Calculated properties

According to r2SCAN meta-GGA, P-doped Si3Ge (P-4m2, 1.04% of Si sites substituted, 3.8×10²⁰ cm⁻³) (ordered alloy, neutral dopant array, 4 Si nearest neighbours, unrelaxed cell (undoped r2SCAN lattice), site symmetry -42m, SOC off) (remark: not checked against measurements; another form is close in energy, and other methods may prefer it) has an energy of the conduction-band valley at fractional position 0.33 along the Γ→Z line relative to the conduction-band minimum, undoped host of 0.189 eV and a Δ energy of the conduction valley 0.33 of the way from Γ to Z above the CBM, doped vs. undoped of -0.018 eV.